rhombohedral Ga<sub>4</sub>Al<sub>3</sub>P<sub>7</sub> in #160
functional: GFN1-xTB (tight binding)
modulus of rigidity (Hill average): 36.84 GPa
E<sub>Hill</sub>: 93.82 GPa
C<sub>11</sub>: 125.1 GPa
C<sub>12</sub>: 45.45 GPa
C<sub>13</sub>: 37.69 GPa
C<sub>33</sub>: 128.7 GPa

cubic CoNi<sub>3</sub>Cu<sub>8</sub> in #221, -2.4% biaxial strain in the (110) plane
functional: EAM (force field)
volume: 14.1 Å3/atom

Pt2Si in P63/mmc, at 10 GPa
functional: PBE
remark: doubtful
c: 6.017 Å

orthorhombic Li<sub>8</sub>SiGeO<sub>8</sub> in #38
functional: SevenNet-0 (machine-learned potential)
formation energy: -2.20 eV/atom

hexagonal LiMg<sub>2</sub> in #194
functional: PBEsol
energy difference ΔE with respect to the P-3m1 phase: -19.35 meV/atom

tetragonal FeS in #129
functional: revTPSS
N(E) within ~0.2 eV of E<sub>F</sub>: 0.518 states/eV per atom
Fermi velocity averaged over the Fermi surface: 3.123 10⁵ m/s

hexagonal Ni<sub>3</sub>Sb in #194, +1.5% biaxial strain in the (0001) plane, other dimensions held
functional: PBEsol
N(E) within ~0.2 eV of E<sub>F</sub>: 0.839 states/eV per atom
total energy per atom referenced to zero strain: 7.247 meV/atom
mean in-plane stress (negative in compression): 5.786 GPa

tetragonal ordered ZnSe<sub>0.4</sub>Te<sub>0.6</sub> in #119
functional: PBE
hole effective mass (harmonic mean over directions): 0.182 m_0
modulus of rigidity (Hill average): 23.83 GPa
E<sub>Hill</sub>: 61.32 GPa
C<sub>11</sub>: 86.03 GPa
C<sub>12</sub>: 21.16 GPa

TmSb in Fm-3m
functional: PBE
N(E) within ~0.2 eV of E<sub>F</sub>: 6.185 states/eV per atom
Fermi velocity averaged over the Fermi surface: 0.676 10⁵ m/s
spin polarisation of the electronic states near the Fermi level: -90.72 %
highest spin magnetic moment among all atomic sites: 1.441 μB

trigonal ordered Al<sub>0.5</sub>Ga<sub>0.5</sub>N in #156, -1% uniaxial strain along [1-100]
functional: PBE
hole effective mass (harmonic mean over directions): 0.598 m_0
total energy per atom referenced to zero strain: 1.016 meV/atom
applied uniaxial stress (σ > 0 for tension): -2.968 GPa

cubic Ni<sub>4</sub>N in #221, -1% biaxial strain in the (110) plane
functional: LDA (VWN)
magnetization M: 0.23 μB per atom

monoclinic HfZrGe<sub>2</sub>O<sub>8</sub> in #12
functional: PBEsol
volume: 11.3 Å3/atom